DFT results

We ran DFT-r2SCAN on AlCu2V in Fm-3m and found that its reflectance at 589 nm is 45.58 %, its refractive index at 193 nm is 1.478 and its extinction coefficient at 193 nm is 2.737.

We ran DFT-r2SCAN on LiSr2NS in P4/mmm (on the lattice of LiCa2NS) and found that its reflectance at 589 nm is 20.09 %, its refractive index at 589 nm is 2.564, its extinction coefficient at 589 nm is 0.366, its refractive index at 193 nm is 1.990 and its extinction coefficient at 193 nm is 1.231.

When AlCl6NaRb2 in Fm-3m is calculated with G0W0+BSE, the reflectance at 589 nm is 6.505 % and the refractive index at 589 nm is 1.685.

We ran rVV10 on Se2Sn in R-3m and found that its reflectance at 589 nm is 37.71 %, its refractive index at 589 nm is 3.892, its refractive index at 193 nm is 0.881 and its extinction coefficient at 193 nm is 2.124. Experimentally, Se2Sn (P-3m1) has a refractive index of 3.26 (at 589 nm, middle principal value).

When cubic perovskite BaNbO3 is calculated with DFT-PBEsol, the reflectance at 589 nm is 5.627 %, the refractive index at 589 nm is 0.666, the extinction coefficient at 589 nm is 0.218, the refractive index at 193 nm is 1.781 and the extinction coefficient at 193 nm is 0.464.

We ran DFT-PBEsol on BiCaMg2N in P4/mmm (in the unit cell of CaMg2NSb) and found that its reflectance at 589 nm is 40.76 %, its refractive index at 589 nm is 4.125, its extinction coefficient at 589 nm is 1.260, its refractive index at 193 nm is 1.338 and its extinction coefficient at 193 nm is 2.056.

We ran DFT (LDA) on SnZnSe2 in Pmmn and found that its reflectance at 589 nm is 49.84 %, its refractive index at 589 nm is 3.876, its refractive index at 193 nm is 1.628 and its extinction coefficient at 193 nm is 1.964.

When YAuO2 in R-3m is calculated with HSE06+BSE, the reflectance at 589 nm is 19.44 % and the refractive index at 589 nm is 2.577.